First-principles data

According to DFT-r2SCAN, PdSnSb2 in Cmmm has a lowest optical phonon frequency at Γ (imaginary shown as negative) of 51.05 cm-1. At the PET-OMat-S (machine-learned potential) level, ScPt6Al in P4/mmm, No. 123 shows an incompressibility of 203 GPa. At the DFT-r2SCAN level, TlLiCa3O4 in Cm shows an effective mass of electrons of 0.99 m0. According to DFT-HSE06, Ga7NP6 in I-4m2, No. 119 has a calculated Eg of 1.63 eV. According to DFT-PBEsol, Cu2ZnBr4 in I-42m, No. 121 has a volume per atom of 24.4 Å^3/atom. According to DFT-r2SCAN, WPd6Zn in P4/mmm has a volume per atom of 14.7 Å^3/atom. According to DFT-PBEsol, Al4AsSb3 in P3m1, No. 156 (uniaxial [0001] strain of +1.5%) (remark: without LO-TO splitting) has an ω_max(Γ) of 345 cm-1. At the DFT-PBEsol level, Ga3AsN2 in I-4m2, No. 119 shows a volume per atom of 14.5 Å^3/atom. According to DFT-r2SCAN, Cu2HgSiS4 in I-42m has a calculated smallest valence-to-conduction band gap at the same k-point of 0.700 eV. According to GFN1-xTB (tight binding), InGaAl3P5 in R3m, No. 160 has an incompressibility of 70 GPa. According to rVV10, Bi4Sb2S3 in P-3m1 has a heat of formation of -0.19 eV per atom. At the DFT-r2SCAN level, LiAgAl2Se4 in I-42m (+3.6% shear strain between [110] and [001]) shows a ΔE vs. the undeformed cell of 1.928 meV/atom and a shear stress of 0.725 GPa.